First-principles data

HSE run on rutile TiO2 [P4_2/mnm, no. 136], vanadium incorporated on the Ti sublattice, charge -1, spin 1, about D2h symmetry, nucleus: Ti with 6 O at 1.93 to 2.00 Å, 3.57 Å from the atom with the most spin, mean of 4 alike finished: site spin magnetisation (Voronoi-cell integration) = 0.005 electrons, d-projected spin magnetization within the atom's PAW sphere = 0.005 electrons